Calculated properties

β-silicon nitride, -2.4% uniaxial strain along [0001]; r2SCAN+rVV10 (remark: doubtful); directional harmonic mean hole mass ⟨1/m$_{h}$*⟩⁻¹ 1.208 m₀
Cu$_{4}$W (R$\bar{3}$m); PET-OMat-S (machine-learned potential); C$_{11}$ 216.7 GPa; C$_{12}$ 183.2 GPa; C$_{13}$ 99.63 GPa; C$_{33}$ 257.6 GPa; C$_{44}$ 56.91 GPa